Computed values

cubic ruthenium aluminide in Pm-3m, ledge along [1-10] on the (110)-oriented surface, for the 13-coordinate Al atom (3.09 Å bond cutoff), (3 3 -1) vicinal model, 8.9 Å terrace width, non-reconstructed one-layer step, energetically preferred edge termination in PBEsol halfway between the chemical potential limits, 7-coordinate Al as its lowest-coordinated atom, aluminum surplus of 0.5 atoms per edge repeat referenced to crystal and terraces; DFT-PBEsol; outward displacement from the bulk position normal to the vicinal surface 0.02 Å; average relative bond-length change Δd/d_bulk -0.2 %
gas-phase reaction Hhfac → hfac + H, Hhfac: hexafluoroacetylacetone (enol), hfac: hexafluoroacetylacetonate; a collision-limit estimate on CCSD(T)//PBE0-D3(BJ) with Lindemann falloff (remark: not checked against measurements); log10 of the upper-bound rate coefficient in s⁻¹ (300 °C, 100 Pa N2 buffer gas) -20.4
Σ5 (430)/(100)[001] asymmetric tilt grain boundary in diamond-cubic C; DFT-r2SCAN (remark: not checked against measurements); grain boundary energy 2.986 J/m^2; excess volume normalized by grain boundary area 0.11 Å
amorphous Ga-Zn oxide (Ga:Zn = 1:1), Zn atom (bonded to 3 O; 3.97 Å from the defect) at an O vacancy (charge 0; the missing O was bonded to 1 Ga and 3 Zn; nearest metals Ga at 1.6 Å, Zn at 1.8 Å, Zn at 2.5 Å, Zn at 2.7 Å and Ga at 3.6 Å); LAK on r2SCAN geometries (remark: such values missed their lab check; a learned potential made the glass); ⁶⁷Zn quadrupolar coupling constant C_Q 56.5 MHz
wurtzite Al0.75Sc0.25N with 4.17% of the anions replaced by As, relaxed lattice parameters and positions (zero stress), one Al36Sc12N46As2 SQS, no configurational averaging; DFT (LDA); longitudinal bulk acoustic wave velocity along the c axis, open circuit 9.10 km s⁻¹
non-crystalline In–Ga–Zn oxide with [In]:[Ga]:[Zn] = 1:1:4, Zn atom (bonded to 4 O; 2.46 Å from the defect) at interstitial H (charge -1; as H on metal; nearest metals Ga at 1.5 Å, Ga at 2.3 Å, Zn at 2.5 Å, Zn at 3.0 Å and Ga at 3.1 Å); DFT-r2SCAN (remark: not checked against measurements; a learned potential made the glass; usually not the lowest form at this charge; without the cell's charged background, about 0.2 eV higher per unit of positive charge; with the core hole its sign may differ); Zn 1s binding energy shift in the initial-state approximation, relative to the Zn mean in the pristine film -0.12 eV; initial-state contribution to the Zn 1s binding energy shift, referenced to the same atom with no defect present -0.07 eV
a-Si3N4 with 4.3 NH2/nm² and 4.3 NH/nm², reaction N-H* + MoCl5 → N-MoCl4* + HCl at a full inhibitor layer of dichlorodimethylsilane (bound by SiMe2Cl2 + H* → SiC2H6Cl* + HCl; 2.6 per nm²), less one molecule per cell,, A = 1.16 nm² per cell; r2SCAN+rVV10 (remark: not checked against measurements; its edge-sharing tetrahedra may be unusually reactive; one patch of a glass that a learned potential made; the slab has a lower form); ETS relative to the separated reactants -0.06 eV; ETS − EIS, with the adsorbed state as initial state (IS) 1.12 eV; inhibitor-induced shift in transition-state energy (inhibited minus uninhibited surface, each at its best site) 0.93 eV; ΔE_rxn (separated reactants → adsorbed products) -1.10 eV; reaction energy including product desorption, relative to the separated reactants -0.73 eV
Ti(CH3CH(CH2)CH3)I3 adsorbed on Al-terminated Al3Ti(110); rev-vdW-DF2 (remark: this method missed its lab check); formation energy w.r.t. Ti(s) + CH4(g) + HI(g) + H2(g) -3.11 eV